DFT results

Within r2SCAN, Li7CuSi4O12 (#1) is found to have a heat of formation of -2.58 eV atom⁻¹.
Within r2SCAN, CsSiTe2 (P1) is found to have a magnetic moment of 0.00 μB per atom.
Within r2SCAN+rVV10, without spin-orbit coupling, averaged at 300 K, over all directions, LiBiTiO4 (#13) is found to have an average hole effective mass of 1.91 m₀.
Within r2SCAN, FeCo2Si3 (#65) is found to have a mass density of 6.87 g/cc, an energy relative to competing phases of 104 meV per atom, an E_coh of 5.01 eV atom⁻¹ and a density of states at the Fermi energy of 0.23 per eV per atom.
The (1 0 7) facet of Nd3Ni4As4 (#71) was studied in RPBE, where its ΔE_COOH* (RPBE) equals -1.53 eV, its ΔE_HCOO* (RPBE) equals -2.36 eV and its RPBE adsorption energy difference (COOH minus HCOO) equals 0.83 eV.
Within r2SCAN, ScTi3Ni3Pt9 (#123) is found to have a mean atomic volume of 14.4 Å³/atom.
The (0001) facet of LiSbS2 (#148) was studied in r2SCAN+D4, where its surface formation energy equals 0.33 J/m^2.
Within HSE06, cubic Dy2O3 (remark: 4f levels left out) is found to have a calculated direct gap Eg^dir of 5.50 eV and a calculated Eg (with SOC) of 5.46 eV. As measured, Dy2O3 (Ia-3) has a band gap of 4.9 eV and a band gap of 5.0 eV.